compound; symmetry; system; theory; remark; lowest zone-center optical phonon frequency (negative if imaginary) [1/cm]
Ge2O3; P21/c; -; MACE-MPA-0 (machine-learned potential); -; 83.04
ordered NaTa0.5Nb0.5O3; R3; -; MACE-MPA-0+D3(BJ) (machine-learned potential); -; 135.4
Ag2Hg; P6/mmm; -; MACE-MPA-0 (machine-learned potential); -; -45.60
Sn3N4; P31c; -; MACE-MPA-0 (machine-learned potential); -; 63.61
In2GaAlS6; R3; -; MACE-MPA-0 (machine-learned potential); -; 66.30
zinc-blende BP; F-43m; +2.25% biaxial strain in the (001) plane, other dimensions held; PET-OMat-S (machine-learned potential); -; 765.2
PbSb2Te4; I-4m2; -; PET-OMat-S (machine-learned potential); -; -87.29
PbFI; -; two-dimensional crystal, biaxially strained in plane by +0.75%; vdW-DF-cx; -; 42.96
ordered Sn0.5Ge0.5; P63mc; uniaxial strain ε = +2.4% along [0001]; LDA; -; 43.90
AlBNAs; R3m; -2.25% (0001) biaxial strain; PBE; -; 156.9
HfWO5; Pmma; at 2.5 gigapascals; PBEsol; -; -207.9
Mg6SeTe5; Cmmm; -; r2SCAN; -; -60.57
AlWN2; P-3m1; -; PBE; -; 209.8
Pd3Ni3GeSi2; P-6; -; PET-OMat-S (machine-learned potential); -; 104.6
TaWMoN3; P3m1; -; PET-OMAD-S (machine-learned potential); -; 97.63
L12 Ni3Si; -; +3.6% (111) biaxial strain; GFN1-xTB (tight binding); -; -101.7
ordered Ge0.5Sn0.5S0.5Te0.5; P4/mmm; -; PBEsol; -; -147.0
Si2C3; I-4m2; uniaxial strain ε = -2.4% along [001]; PBEsol; -; 226.7
CdZnS2; R3m; -; PET-OMAD-S (machine-learned potential); -; 53.66
CaF2; Fm-3m; +0.5% uniaxial strain along [001]; PBE; -; 231.8
Ge7C; P-43m; -; GFN1-xTB (tight binding); -; 69.67
ordered PbZr0.5Ti0.5O3; I4/m; -; PBE; -; -89.89
ordered InP0.5Sb0.5; P-4m2; -; PET-OMat-S (machine-learned potential); -; 51.14
La2ScYO6; P4/mmm; -; PET-OMat-S (machine-learned potential); -; -254.0
CsKPdF6; F-43m; -; PBE; doubtful; -35.17
ordered In0.5Ga0.5P0.5As0.5; Pmm2; -; MACE-MPA-0 (machine-learned potential); -; 72.09
Cu2NiSn; Pm; -; PET-OMat-S (machine-learned potential); -; 91.30
alpha-GaN; -; uniaxial strain ε = -2.4% along [1-100]; PBEsol; -; 133.7
CsCl-type AlNi; -; +3% (111) biaxial strain; PET-MAD-S 1.6 (machine-learned potential); -; 259.2
Fe3Pt2; P4/mmm; -; SevenNet-l3i5 (machine-learned potential); -; 24.18
ordered ZnSe0.5Te0.5; P3m1; -; PBE; -; 44.32
Sr2CP2Cl2; C2/m; -; PW91; -; 46.12